Simulation summary

* clean W(110) surface, reaction Mo(NtBu)2(NMe2)2 → Mo(NtBu)(NMe2)2* + NtBu* (Mo(NtBu)2(NMe2)2 = bis(tert-butylimido)bis(dimethylamido)molybdenum) at a full inhibitor layer of trimethoxy(propyl)silane (bound by Si(nPr)(OMe)3 → SiC5H13O2* + CH2O* + ½ H2; 2.0 per nm²), 1.48 nm² surface unit cell, gas-phase pressure of 10 Pa: transition-state theory on r2SCAN+rVV10 (remark: not checked against measurements; from a constrained structure, not a true saddle; its electronic state is in doubt; with estimated vibrations) base-10 logarithm of the Arrhenius A factor for reaction from the adsorbed precursor state in s⁻¹ at 250 °C 9.2, log10 of the rate constant from the adsorbed state in s⁻¹ at 250 °C -66.5
* a-Si₃N₄ with 4.3 NH₂/nm² and 4.3 NH/nm², reaction [C4H11N]* + MoO2Cl2 → [C4H11N]·MoO2Cl2 at a full inhibitor layer of butylamine (bound by BuNH2 → C4H11N*; 1.7 per nm²), less one molecule per cell,, 1.16 nm² surface unit cell, gas-phase pressure of 10 Pa: transition-state theory on r2SCAN+rVV10 (remark: not checked against measurements; its edge-sharing tetrahedra may be unusually reactive; one patch of a glass that a learned potential made; the reference layer relaxed to a lower form; the slab has a lower form; with estimated vibrations) base-10 logarithm of the Arrhenius A factor for reaction from the adsorbed precursor state in s⁻¹ at 400 °C 13.2, log10 of the rate constant from the adsorbed state in s⁻¹ at 400 °C -2.5
* amorphous Al2O3 with 7.2 OH per nm², reaction O-H* + MoO2Cl2 → O-MoO2Cl* + HCl at a full inhibitor layer of butylphosphonic acid (bound by BuPO3H2 + OH* → PC4H10O3* + H2O; 5.4 per nm²), 1.11 nm² cell, gas at 10 Pa: transition-state theory on r2SCAN+rVV10 (remark: not checked against measurements; from a constrained structure, not a true saddle; one patch of a glass that a learned potential made; the reference layer relaxed to a lower form; the slab has a lower form; with estimated vibrations) base-10 logarithm of the Arrhenius A factor for reaction from the adsorbed precursor state in s⁻¹ at 400 °C 12.4, log10 of the rate constant from the adsorbed state in s⁻¹ at 400 °C -28.9
* methylated amorphous SiO2 (a model of SiOCH), with 2.8 Si-CH3 and 1.4 OH per nm², reaction WF6 → WF5* + F* (opening one of the surface's Si-O bonds), 1.45 nm² cell, gas at 10 Pa: transition-state theory on r2SCAN+rVV10 (remark: this method missed its lab check on sticking probabilities; one patch of a glass that a learned potential made; the slab may have a lower form; with estimated vibrations) base-10 logarithm of the Arrhenius A factor for reaction from the adsorbed precursor state in s⁻¹ at 250 °C 11.2, log10 of the rate constant from the adsorbed state in s⁻¹ at 250 °C 2.0
* clean Ru(0001) surface, reaction Ta(NMe2)5 → Ta(NMe2)4* + NMe2* (Ta(NMe2)5 = pentakis(dimethylamido)tantalum) at a full inhibitor layer of bis(dimethylamino)dimethylsilane (bound by SiMe2(NMe2)2 → SiC6H17N2* + ½ H2; 1.9 per nm²), less one molecule per cell,, 1.57 nm² surface unit cell, gas-phase pressure of 10 Pa: transition-state theory on r2SCAN+rVV10 (remark: not checked against measurements; an unconfirmed saddle; the inhibitors move aside, over an unknown barrier; with estimated vibrations) base-10 logarithm of the Arrhenius A factor for reaction from the adsorbed precursor state in s⁻¹ at 250 °C 9.0, log10 of the rate constant from the adsorbed state in s⁻¹ at 250 °C 1.0